Sc5Al3N8 (space group P4mm, #99) was studied in PBEsol, where its single-crystal elastic constant C33 equals 428.4 GPa, its single-crystal elastic constant C44 equals 187.3 GPa, its Hill-averaged Poisson ratio equals 0.195, its longitudinal sound speed in the polycrystalline material equals 10.24 km s⁻¹, its vt (polycrystal) equals 6.303 km s⁻¹ and its θD from elastic constants equals 954.0 K.

Within BEEF-vdW, Ba2TaVN6 (space group Amm2) is found to have a formation enthalpy of -0.79 eV/atom.

Ta3Ir6Cu2Au (space group Immm, #71) was studied in GAM, where its formation enthalpy equals -0.29 eV/atom.

SrSnSe2 (space group Cm, #8) was studied in vdW-DF, where its formation enthalpy equals -1.44 eV/atom.

Within r2SCAN, B5N3PAs (space group Imm2, #44) is found to have a me* of 0.34 m_e.

Within r2SCAN, CsLi2BiBr6 (space group R-3, #148) (under biaxial strain of +0.5% in the (10-10) plane) (remark: without LO-TO splitting) is found to have a top zone-centre optical mode of 245 cm⁻¹.

Within PBEsol, CsInSe (space group C2/m) is found to have a mean atomic volume of 39.5 Å³ per atom.

Within LDA, MoNiAl2 (space group Fm-3m, #225) (under biaxial strain of +2% in the (001) plane) is found to have a mean atomic volume of 13.1 Å³ per atom.

Within PET-MAD-S 1.6 (machine-learned potential), Sr2Zn2Al (space group Immm, #71) is found to have a G_VRH of 20.05 GPa, an E_Hill of 51.01 GPa, a Hill-averaged Poisson ratio of 0.272, a longitudinal sound speed in the polycrystalline material of 3.910 km s⁻¹, a vt (polycrystal) of 2.187 km s⁻¹ and a θD from elastic constants of 243.5 K.

Within WC, MgNi2Cu3 (space group P6/mmm, #191) is found to have a near-Fermi-level density of states (DOS, window half-width ≈ 0.2 eV) of 0.530 states/eV per atom.

Within LDA, In5As3SO2 (space group Pmm2, #25) is found to have a formation enthalpy of -0.54 eV/atom.

Within PBEsol, Hf2CAs (space group P63/mmc) is found to have a single-crystal elastic constant C33 of 307.1 GPa, a single-crystal elastic constant C44 of 158.4 GPa, a Hill-averaged Poisson ratio of 0.273, a longitudinal sound speed in the polycrystalline material of 5.092 km s⁻¹, a vt (polycrystal) of 2.844 km s⁻¹ and a θD from elastic constants of 378.5 K.

La4Ag3Zn (space group P4/mmm) was studied in PBEsol, where its single-crystal elastic constant C33 equals 61.73 GPa, its single-crystal elastic constant C44 equals 26.00 GPa, its Hill-averaged Poisson ratio equals 0.367, its longitudinal sound speed in the polycrystalline material equals 3.216 km s⁻¹, its vt (polycrystal) equals 1.476 km s⁻¹ and its θD from elastic constants equals 166.9 K.

Sc4AsP2Te (space group Cmmm) was studied in MACE-MPA-0 (machine-learned potential), where its formation enthalpy equals -1.37 eV/atom.

Within SevenNet-l3i5 (machine-learned potential), Cd2GeTe4 (space group I-4, #82) is found to have a bulk modulus B0 of 23 GPa.

Sn2Bi2S5 (space group Cm) was studied in SevenNet-l3i5 (machine-learned potential), where its maximum zone-centre vibrational frequency of the computational cell equals 243.8 cm⁻¹.

Within PBEsol, SnPbSi2O8 (space group P2/m, #10) (remark: doubtful) is found to have a static εr of 16.2.

Ga2Al2N3P (space group Cmm2, #35) was studied in r²SCAN+D4 (remark: doubtful: it includes the strain energy of another functional's geometry), where its formation enthalpy equals -0.83 eV/atom.

SrB2Se4 (space group Cccm) was studied in r2SCAN, where its formation enthalpy equals -0.82 eV/atom.

Within GFN1-xTB (tight binding), Ga5Al2SbAs6 (space group R3m) (+3% uniaxial strain along [11-20], other dimensions held) is found to have a strain energy per atom of 6.076 meV per atom and an applied uniaxial stress (σ > 0 for tension) of 2.660 GPa.

BaPd3Ga2 (space group P6/mmm) was studied in AM05, where its theoretical band gap Eg equals 0.00 eV.

Within PBEsol, TlScCl2F4 (space group C2/m, #12) (remark: without LO-TO splitting) is found to have a top zone-centre optical mode of 498 cm⁻¹.

zinc-blende cadmium sulfide (space group F-43m, #216) was studied in PBEsol, where its calculated density equals 4.835 g/cm³, its mean NN distance equals 2.526 angstrom, its lattice parameter a equals 5.833 angstrom and its mean bond length between the Cd site and its 4 nearest neighbours equals 2.526 angstrom. Experiment gives it a density of 4.82 g/cm³ (cubic) and a = 5.82 Å (cubic, X-ray diffraction).

K2Cu2SSe (space group Amm2, #38) was studied in MACE-MPA-0+D3(BJ) (machine-learned potential), where its G_VRH equals 8.70 GPa, its E_Hill equals 23.06 GPa, its Hill-averaged Poisson ratio equals 0.326, its longitudinal sound speed in the polycrystalline material equals 3.239 km s⁻¹, its vt (polycrystal) equals 1.647 km s⁻¹ and its θD from elastic constants equals 182.5 K.